Simulation summary

Na₃ZrCl₆F (P6₃mc); r2SCAN; energy above the lowest-energy combination of other phases: 94 meV per atom
lithium nickel manganese fluoride Li₃NiMn₂F₁₂ (I4₁md); r2SCAN+U; energy above the lowest-energy combination of other phases: 23 meV per atom
MgIrGa (Pnma); r2SCAN; energy above the lowest-energy combination of other phases: 20 meV per atom
calcium lutetium silver sulfide CaLu₂Ag₂S₅ (Cm); r2SCAN; energy above the lowest-energy combination of other phases: 25 meV per atom
Cs2MgMnF6 (P4/mmm); r2SCAN+U; energy above the lowest-energy combination of other phases: 25 meV per atom
lithium manganese tungsten chloride LiMnWCl₆ (P312); r2SCAN+U; energy above the lowest-energy combination of other phases: 15 meV per atom
Ge3O4F4 (Pm); r2SCAN+rVV10; energy above the lowest-energy combination of other phases: 39 meV per atom
Ra-Ba-Pb compound RaBaPb (Pnma); r2SCAN+rVV10; energy above the lowest-energy combination of other phases: -16 meV per atom
Na₂Li₃B₅O₁₀ (P2₁/c); r2SCAN; energy above the lowest-energy combination of other phases: 26 meV per atom
manganese tungsten iodide MnWI₅ (Cmme); r2SCAN+U+rVV10; energy above the lowest-energy combination of other phases: 55 meV per atom
Cs2PbF6 (P63mc); r2SCAN; energy above the lowest-energy combination of other phases: 13 meV per atom
AsSeS (P3₁21); r2SCAN; energy above the lowest-energy combination of other phases: 55 meV per atom; cohesive energy per atom: 2.86 eV per atom